## Ruddlesden-Popper Ba2ZrO4 in I4/mmm
diffusion Monte Carlo on cohesion (with LDA's fixed nodes, against r²SCAN) results
DMC correction to the cohesive energy: -0.01 eV atom⁻¹

## strontium oxide in P6₃/mmc, #194
diffusion Monte Carlo on cohesion (with LDA's fixed nodes, against r²SCAN) results
DMC correction to the cohesive energy: -0.11 eV atom⁻¹

## Al₃O₃N in R-3m, #166
diffusion Monte Carlo on cohesion (with LDA's fixed nodes, against r²SCAN) results
DMC correction to the cohesive energy: -0.01 eV atom⁻¹

## aluminum antimonate in P-42₁m, #113
diffusion Monte Carlo on cohesion (with LDA's fixed nodes, against r²SCAN) results
DMC correction to the cohesive energy: 0.12 eV atom⁻¹

## MgBeSe₂ in I-42d, #122
diffusion Monte Carlo on cohesion (with LDA's fixed nodes, against r²SCAN) results
DMC correction to the cohesive energy: -0.08 eV atom⁻¹

## Cs5CI4 in P-1
diffusion Monte Carlo on cohesion (with LDA's fixed nodes, against r²SCAN) results
DMC correction to the cohesive energy: 0.12 eV atom⁻¹

## rocksalt lithium iodide
diffusion Monte Carlo on cohesion (with LDA's fixed nodes, against r²SCAN) results
DMC correction to the cohesive energy: 0.14 eV atom⁻¹

## K₂[B(OH)₃](C₄H₂O₄) in P2₁2₁2₁, #19
diffusion Monte Carlo on cohesion (with LDA's fixed nodes, against r²SCAN) results
DMC correction to the cohesive energy: -0.05 eV atom⁻¹

## Mg₂ZrB₄O₁₀ in Pc, #7
diffusion Monte Carlo on cohesion (with LDA's fixed nodes, against r²SCAN) results
DMC correction to the cohesive energy: -0.11 eV atom⁻¹

## magnesium acetylide in P4₂/mnm, #136
diffusion Monte Carlo on cohesion (with LDA's fixed nodes, against r²SCAN+rVV10) results
DMC correction to the cohesive energy: -0.10 eV atom⁻¹

## orthorhombic magnesium silicon nitride
diffusion Monte Carlo on cohesion (with LDA's fixed nodes, against r²SCAN) results
DMC correction to the cohesive energy: 0.00 eV atom⁻¹

## cristobalite-type boron phosphate in I-4, #82
diffusion Monte Carlo on cohesion (with LDA's fixed nodes, against r²SCAN+rVV10) results
DMC correction to the cohesive energy: -0.08 eV atom⁻¹

## LiAsN₂ in I-42d, #122
diffusion Monte Carlo on cohesion (with LDA's fixed nodes, against r²SCAN) results
DMC correction to the cohesive energy: 0.10 eV atom⁻¹

## lithium hexafluoroantimonate in R-3, #148
diffusion Monte Carlo on cohesion (with LDA's fixed nodes, against r²SCAN) results
DMC correction to the cohesive energy: 0.06 eV atom⁻¹

## CaAs₂O₆ in P-31m, #162
diffusion Monte Carlo on cohesion (with LDA's fixed nodes, against r²SCAN) results
DMC correction to the cohesive energy: 0.04 eV atom⁻¹

## Rb4SiCl3 in I-43m
diffusion Monte Carlo on cohesion (with LDA's fixed nodes, against r²SCAN) results
DMC correction to the cohesive energy: 0.09 eV atom⁻¹

## alpha-quartz silica in P3₁21, #152
diffusion Monte Carlo on cohesion (with LDA's fixed nodes, against r²SCAN) results
DMC correction to the cohesive energy: 0.03 eV atom⁻¹

## cubic dicalcium silicide
diffusion Monte Carlo on cohesion (with LDA's fixed nodes, against r²SCAN) results
DMC correction to the cohesive energy: -0.21 eV atom⁻¹

## RbSbO₃ in R-3, #148
diffusion Monte Carlo on cohesion (with LDA's fixed nodes, against r²SCAN) results
DMC correction to the cohesive energy: 0.10 eV atom⁻¹

## ilmenite-type lithium metaarsenate
diffusion Monte Carlo on cohesion (with LDA's fixed nodes, against r²SCAN) results
DMC correction to the cohesive energy: 0.09 eV atom⁻¹

## β-SeO2 in Pmc21
diffusion Monte Carlo on cohesion (with LDA's fixed nodes, against r²SCAN+rVV10) results
DMC correction to the cohesive energy: -0.29 eV atom⁻¹

## SiCl4 in Pbcn
diffusion Monte Carlo on cohesion (with LDA's fixed nodes, against r²SCAN) results
DMC correction to the cohesive energy: 0.10 eV atom⁻¹

## BeB₁₀CAs₂ in Cm, #8
diffusion Monte Carlo on cohesion (with LDA's fixed nodes, against r²SCAN+rVV10) results
DMC correction to the cohesive energy: -0.24 eV atom⁻¹

## bromine pentafluoride in Cmc2₁, #36
diffusion Monte Carlo on cohesion (with LDA's fixed nodes, against r²SCAN+rVV10) results
DMC correction to the cohesive energy: -0.31 eV atom⁻¹